First-principles data

crystal	space group	method	remark	energy of mixing from SrGe2Br6 and SrGe2Cl6 in the C2/m structure [meV/atom]
BrCl5Ge2Sr	Cm, no. 8	r²SCAN+rVV10	doubtful: the cell and its end members may not have kept one structure	-15.62
Br5ClGe2Sr	Cm, no. 8	HSE06 hybrid DFT	doubtful: it includes the strain energy of another functional's geometry	4.617